DFT results

compound; space group; case; observed; method; remark; result
wolframite-type GaTaO4; -; +1% [100] uniaxial strain, lateral dimensions fixed; -; DFT-PBEsol; -; static dielectric constant 23
LuIr2Al3; P6/mmm; -; -; LAK; -; formation energy -0.9 eV/atom
NbNi2Cu; P4/mmm; -; -; TPSS; -; "density of states within about 0.2 eV of the Fermi level 1.062 states/eV per atom; mean Fermi velocity 2.708 10⁵ m/s"
InGaZnO4; R3m; +4.5% shear strain between [0001] and [11-20]; InGaZnO4 (amorphous): electron mobility 2.5 cm²/(V s) (Hall mobility, low-quality film (low laser fluence), as deposited, 3-5e19 carriers per cm3); PBEsol on HSE06 bands + SOC; -; electron mobility at 300 K (mean over directions) 327.0 cm²/(V s)
tin silicide SnSi3; Cm; -1.5% biaxial strain parallel to (001); -; r2SCAN-L; -; volume 23 Å³/atom
W2IrNi intermetallic; Pmm2; +3% [100] uniaxial strain, lateral dimensions fixed; -; HSE12s; -; "density of states within about 0.2 eV of the Fermi level 0.508 states/eV per atom; mean Fermi velocity 5.168 10⁵ m/s; energy relative to the unstrained cell 21.28 meV/atom; uniaxial stress, positive in tension 15.65 GPa"
B2 PdAl; Pm-3m; [110], [001] shear strain component = +1.12%; -; DFT (r2SCAN); without LO-TO splitting; highest zone-center phonon frequency 245 cm-1
MgCdO2; R3m; at 4 GPa; -; DFT-PBEsol; doubtful; static dielectric constant 8
Ba3Sr2N2S2; Cm; -; -; WC; doubtful: it includes the strain energy of another functional's geometry; energy of mixing from Sr5N2S2 and Ba5N2S2 in the C2/m structure 13.14 meV/atom
Sc4Zr intermetallic; I4/m; -; -; r2SCAN+D3(BJ)+SOC; -; volume 24 Å³/atom
As2Sb2S3Se3; R3m; -; -; HSE06+D3(BJ); -; volume 22 Å³/atom
rubidium potassium iodide Rb3KI4; Cmmm; -2% biaxial strain parallel to (001); -; r2SCAN+D3(BJ)-ATM; -; volume 47 Å³/atom
hafnium silicide Hf2Si; I4/mcm; -1.2% biaxial strain parallel to (001); -; PET-OMAD-S (machine-learned potential); -; lowest optical phonon at the zone centre (negative if imaginary) 95.62 cm⁻¹
nickel zinc germanide Ni2ZnGe; Fm-3m; -; -; rev-vdW-DF2; -; "density of states within about 0.2 eV of the Fermi level 0.512 states/eV per atom; mean Fermi velocity 5.995 10⁵ m/s"
yttrium indium nitride Y5InN6; P2/m; +1.6% biaxial strain parallel to (010); -; hybrid DFT (HSE06); -; "lattice constant a 6.035 Å; lattice constant b 3.403 Å; lattice constant c 8.498 Å; density 6.121 g/cm³; mean distance to the nearest neighbour 2.416 Å; shortest distance from Y to its first shell of neighbours 2.413 Å"
Mg3BN3; P4/mmm; started as P4/mmm; -; DFT-PBEsol; -; theoretical band gap 0.2 eV